Calculated properties

With DFT (r2SCAN), we obtain for MgGeF6 (space group R-3) a V/N of 12 Å³ per atom. Calculations on BaMoO$_{6}$Se (space group P3m1, #156) with r²SCAN+U yield a ρ$_{calc}$ of 4.76 g/cm^3 and a formation energy with respect to competing phases of 33 meV per atom. With DFT (r2SCAN), we obtain for Ba3CrS5 (space group P63/mcm) a formation energy of -1.9 eV per atom. With r²SCANh, we obtain for MnO (space group I$\bar{4}$m2, #119) a highest magnetic moment on any atom of 3.96 μ_B and a saturation magnetic polarisation J$_{s}$ of 0.00 T. As measured, MnO (Fm-3m) has an ordered moment of 4.58 μB (for Mn). With r²SCAN+rVV10, we obtain for MgAlH$_{8}$B (space group P2, #3) a ρ$_{calc}$ of 1.19 g/cm^3, a formation energy with respect to competing phases of 119 meV per atom and an E$_{coh}$ of 2.85 eV per atom. With DFT (r2SCAN), we obtain for W$_{9}$Nb (space group P4/mmm, #123) a G of 148 GPa and a Young's modulus of 382 GPa. Calculations on Mn5Pd13Ge2 (space group Amm2) with DFT-PBE yield a ρ$_{calc}$ of 9.93 g/cm^3, an E$_{coh}$ of 4.10 eV per atom and a total density of states (TDOS) at E$_{F}$ of 0.26 per eV per atom. With hybrid DFT (HSE06), we obtain for Pd$_{2}$PbO$_{6}$ (space group P$\bar{3}$1m, #162) a calculated band gap of 1.0 eV.